Computed values

[DFT-LDA] ZrSe2I2 [C2/m]: reciprocal of the direction-averaged inverse hole effective mass = 1.810 mₑ
[r2SCAN+D3(BJ)-ATM] NaLiCuF6 [P312], (11-20) surface, 5.0 Å film (remark: doubtful: it includes the strain energy of another functional's geometry): surface energy = 0.51 J/m^2